Computed values

compound, space group, system, method, remark, result
In8CoLa2, P4/mmm, -, AM05, -, DOS near E_F (about ±0.4 eV) 0.497 states/eV per atom
BiSb2Se3, P3m1, fixed BiSb2Te3 cell, r2SCAN+rVV10, doubtful, DOS near E_F (about ±0.4 eV) 0.119 states/eV per atom
Hf3Mg2Ba3As10, Amm2, -, AM05, -, DOS near E_F (about ±0.4 eV) 0.332 states/eV per atom
GeSi2C2Sn, P3m1, "(0001) biaxial strain, ε = +0.75%", PBE+rVV10L, -, DOS near E_F (about ±0.4 eV) 0.107 states/eV per atom
Nb7TaN8, Pmm2, +1.5% [010] uniaxial strain, GGA-PBEsol, -, DOS near E_F (about ±0.4 eV) 0.197 states/eV per atom; ΔE vs. the undeformed cell 3.904 meV/atom; uniaxial stress σ (positive in tension) 8.492 GPa
CSi2, P3m1, -, WC, -, DOS near E_F (about ±0.4 eV) 0.203 states/eV per atom
SbGa5As6, P31m, -, RPBE, -, DOS near E_F (about ±0.4 eV) 0.168 states/eV per atom
ReMoW2Te8, Pm, +1.6% [100] uniaxial strain, r²SCAN, -, DOS near E_F (about ±0.4 eV) 0.328 states/eV per atom
W3NbS7Se, P3m1, +1% [1-100] uniaxial strain, optB86b-vdW, -, DOS near E_F (about ±0.4 eV) 0.192 states/eV per atom
ReMo3S8, Imm2, +0.75% [100] uniaxial strain, GFN1-xTB (tight binding), doubtful: it relaxed to a cell whose proportions differ from the given one's by over 8%, DOS near E_F (about ±0.4 eV) 0.227 states/eV per atom; ΔE vs. the undeformed cell 0.377 meV/atom; uniaxial stress σ (positive in tension) 0.833 GPa
Ti2ZrHf3N6, P-1, "+1.6% (001) biaxial strain, out-of-plane dimension fixed", r²SCAN, -, DOS near E_F (about ±0.4 eV) 0.377 states/eV per atom; ΔE vs. the undeformed cell 10.53 meV/atom; avg. in-plane stress (+ = tension) 9.194 GPa
Nb2SSe2Te, P3m1, ordered P3m1 structure with 19% unlike-atom pairs, rev-vdW-DF2, -, DOS near E_F (about ±0.4 eV) 0.803 states/eV per atom; relative energy taking the P3m1 atomic ordering with 8% unlike-species pairs as zero 0.615 meV/atom